Simulation summary

TiHfTaSe₆ (space group #156) by DFT (LDA) (remark: doubtful: it includes the strain energy of another functional's geometry) => energy of formation -1.1 eV/atom
Y₂AlInO₆ (space group #8) by MACE-MPA-0 (machine-learned potential) => volume 13 Å³/atom
SrZn₂P₂ (space group #164) by DFT (LDA) => volume 19 Å³/atom
RuIr3 (space group Pm-3m) by HSE12 => calculated band gap 0.0 eV
AlInGa₂S₄Se₂ (space group #1), +2.4% uniaxial strain along [010], other dimensions held by DFT-HSE06 => calculated smallest direct gap 1.786 eV, energy relative to the unstrained cell 2.332 meV/atom, uniaxial stress, positive in tension 1.238 GPa
Rb₄HIBr₂ (space group #10) by MACE-MPA-0 (machine-learned potential) => bulk modulus 13 GPa
Ag2SiSTe2 (space group Cmc21) by optB86b-vdW (remark: doubtful: it includes the strain energy of another functional's geometry) => energy of formation -0.1 eV/atom
ScIn₂Ga₂N₅ (space group #160) by DFT-PBEsol => elastic constant C13 92.57 GPa, elastic constant C33 298.2 GPa, elastic constant C44 42.75 GPa, Poisson's ratio (Hill average) 0.330, longitudinal speed of sound in a polycrystal 6.234 km/s, transverse speed of sound in a polycrystal 3.137 km/s
SrMg₄Sc (space group #216) by DFT-r2SCAN (remark: without LO-TO splitting) => top optical phonon 322 cm-1
KLiF₂ (space group #166) by DD-r²SCANH => calculated band gap 11.8 eV
Al₄S₄BrClI₂ (space group #1) by r²SCAN+D3(BJ)-ATM => volume 28 Å³/atom
Cu₂GeS₂Se (space group #44) by DFT-r2SCAN => density 4.910 g/cm³, mean distance to the nearest neighbour 2.279 Å, lattice constant a 3.828 Å, lattice constant b 11.26 Å, lattice constant c 5.379 Å, mean distance from the Ge site to its 4 nearest neighbours 2.343 Å
RhSn₂ (space group #140), +2% biaxial strain in the (001) plane by DFT-PBEsol (remark: doubtful) => energy relative to the unstrained cell 11.17 meV/atom
RuIn₃ (space group #136), -1.2% biaxial strain in the (110) plane by DFT-r2SCAN => energy relative to the unstrained cell 3.695 meV/atom, mean in-plane stress, positive in tension -2.230 GPa
PtRh₂Ga (space group #65) by DFT-HSE06 => calculated band gap 0.0 eV
K₂ScH₅ (space group #123) by DFT-r2SCAN => hole mass (harmonic mean over directions) 2.621 m_e
BaPdAgSnGe (space group #44) by DFT-PBEsol => density of states within about 0.2 eV of the Fermi level 0.543 states/eV per atom
Ba2Cu2CoO2Se2 (space group I4/mmm) by r²SCAN+SOC => net moment 0.2 μB/atom
Nb₁₁Os (space group #71) by r²SCAN+rVV10 => density of states within about 0.4 eV of the Fermi level 1.066 states/eV per atom
InGa₂AlP₄ (space group #82) by MS-B86bl => energy of formation -0.4 eV/atom
HfNbSi₂C₄ (space group #156), -2.25% biaxial strain in the (0001) plane by MS2 => calculated band gap 0.0 eV
Ti₂Ni₂GeSi (space group #160) by DFT-r2SCAN => mean electron mass 0.94 m_e
MgZn₂SSe₂ (space group #8) by DFT-r2SCAN => energy of formation -1.1 eV/atom
α-zinc pyrovanadate, -0.5% uniaxial strain along [001] by DFT-PBEsol (remark: without LO-TO splitting) => top optical phonon 965 cm-1
ScPdNiGa (space group F-43m) by DFT-r2SCAN => bulk modulus 144 GPa
Al₄CN₂O (space group #121) by r²SCAN+D4 => static permittivity 9
C5Si3 (space group Cm) by PET-OMAD-S (machine-learned potential) => lowest optical phonon at the zone centre (negative if imaginary) 264.9 cm⁻¹
CdHg₄S₅ (space group #82) by DFT-r2SCAN => energy of formation -0.3 eV/atom
SnCdSe₂ (space group #186), on the lattice of SnZnSe2 by rVV10 => lowest optical phonon at the zone centre (negative if imaginary) 19.41 cm⁻¹
InGa₂AlP₂As₂ (space group #8) by DFT-PBEsol => calculated band gap 0.9 eV
AlPbP (space group #156) by DFT-r2SCAN => density of states within about 0.2 eV of the Fermi level 0.432 states/eV per atom
GaAl₂P₃ (space group #44) by SCAN+rVV10 => volume 20 Å³/atom